Simulation summary

Zn3BeSeTe3 (Pmm2) / HSE06 / formation energy: -0.62 eV/atom